Computed values

Ba3Ta2S8 in R-3m | r2SCAN+SOC | spin splitting ΔEVB 0.00 meV | valence-band spin-splitting strength αv 0.00 eV Å | SOC-induced conduction-band spin splitting 0.00 meV | CB spin-splitting coefficient α 0.00 eV Å
CaMgB14 in Imma | HSE | calculated smallest valence-to-conduction band separation at the same k-point 2.11 eV | calculated band gap in the presence of spin-orbit coupling 1.77 eV
VPd3Cu2 in P4/mmm | r²SCAN | elastic modulus c11 247 GPa | elastic modulus c12 104 GPa | elastic modulus c13 157 GPa | elastic modulus c33 200 GPa | elastic modulus c44 104 GPa | elastic modulus c66 50.8 GPa
ScAu2Zn2 in P21/m | r²SCAN | average Bader charge of Sc 1.63 e | average Bader charge of Au -1.03 e | average Bader charge of Zn 0.21 e
ScMg2 in P6/mmm | r²SCAN | DOS at EF 0.86 per eV per atom
Ag2CuSbSe4 in I-42m | r2SCAN+rVV10 | B/G 4.11 | longitudinal sound velocity 3.58 km/s | speed of sound (transverse waves) 1.53 km/s | mean sound velocity vm 1.73 km/s | Debye temperature 176 K | lower limit of lattice thermal conductivity 0.43 W/m-K
GdLuV2O8 in I-4m2 | r²SCAN | electron effective mass mn* (density of states) 0.79 m_e | CB effective density of states at 300 K 1.8e+19 per cm³ | energy of the next same-spin conduction band above the lowest conduction band 0.57 eV | spin splitting between the conduction band edges 0.06 eV | hole eff. mass 5.2 m_e | hole DOS mass mdh 6.9 m_e
Ba3LaTi4O12 in P4/mmm | r2SCAN+U | local magnetic moment on Ti 0.20 μ_B
NaAuNpSe3 in Cmcm | r2SCAN+rVV10 | spin splitting between the valence band edges 0.07 eV | absolute difference between majority- and minority-spin CBM energies 0.83 eV
ScGaAl in P63/mmc | r²SCAN | bulk resistivity times mean free path along the axis where the product is largest 20.5 ×10⁻¹⁶ Ω m²
AgIrCl2F4 in C2/m | r²SCAN | density of states at the Fermi level with spin-orbit coupling 0.37 per eV per atom
In2ThBr6 in C2/c | r2SCAN+rVV10 | ⟨V_Bader⟩(In) 31.0 Å3 | ⟨V_Bader⟩(Th) 20.4 Å3 | ⟨V_Bader⟩(Br) 33.7 Å3
Sr2Fe(PO4)3 in C2/c | r2SCAN+U shifted to the HSE06 gap | calculated offset of the absorption onset above the band gap 0.02 eV | direct optical absorption onset E_onset at 10 μm⁻¹ 2.06 eV | ideal PCE at 0.5 μm absorber thickness (direct transitions only) 22.6 %
PtGeAs in Pbca | r²SCAN | 4s-projected electron count per As site in the occupied bands 1.7 | band center ε_4s − E_VBM of occupied As states -11.26 eV | 4p-projected electron count per As site in the occupied bands 3.4 | band center ε_4p − E_VBM of occupied As states -3.68 eV
K2Ge3As3 in Pnnm | r2SCAN+rVV10 | 3p-projected electron count per K site in the occupied bands 6.0 | band center ε_3p − E_VBM of occupied K states -14.42 eV | 4s-projected electron count per Ge site in the occupied bands 1.4 | band center ε_4s − E_VBM of occupied Ge states -8.41 eV | 4p-projected electron count per Ge site in the occupied bands 2.6 | 4s-projected electron count per As site in the occupied bands 1.6
Sr2BeSi2O7 in P-421m | r²SCAN | shear modulus μ 63.1 GPa | Young's modulus E 160 GPa | Poisson's ratio (μ) 0.26 | mass density 3.90 g/cc | K 113 GPa | universal anisotropy index A^U 0.10
TlNp2F8 in C2/m | r2SCAN+U | ⟨V_Bader⟩(Tl) 27.6 Å3 | ⟨V_Bader⟩(Np) 16.6 Å3 | ⟨V_Bader⟩(F) 14.3 Å3
BiScS2 in R-3m | r²SCAN | ε2 at 0.5 eV excluding the intraband (Drude) term 0.00 | ε2 at 0.75 eV excluding the intraband (Drude) term 0.00 | ε2 at 1 eV excluding the intraband (Drude) term 0.37 | ε2 at 1.25 eV excluding the intraband (Drude) term 1.3 | ε2 at 1.5 eV excluding the intraband (Drude) term 2.5 | ε2 at 2 eV excluding the intraband (Drude) term 6.7
RaGdCuO2(BO3) in P4bm | r2SCAN+U | minimum boron–oxygen bond distance d_min 1.38 angstrom | minimum copper–oxygen bond distance d_min 1.93 angstrom | minimum gadolinium–oxygen bond distance d_min 2.43 angstrom | minimum radium–oxygen bond distance d_min 2.81 angstrom
SrPdIn in C2/m | r²SCAN | C_abs/V of a small sphere in water (400–700 nm) 32 μm²/μm³ | C_abs/V of a small sphere in water (700–1350 nm) 4.6 μm²/μm³
Ru2FeAl in P4/mmm | r2SCAN+SOC | MCA constant 2.33 MJ/m³ | magnetic anisotropy energy (MAE) 0.76 meV per magnetic atom
GaTi5S8 in C2/m | HSE | magnitude of the largest Ti magnetic moment within atomic spheres 0.67 μ_B
Tl2UF7 in C2/c | r2SCAN+U | average Bader charge of Tl 0.91 e | average Bader charge of U 3.19 e | average Bader charge of F -0.72 e
MnIrO4 in Cmmm | r2SCAN+U | average Bader charge of Mn 1.95 e | average Bader charge of Ir 2.02 e | average Bader charge of O -0.99 e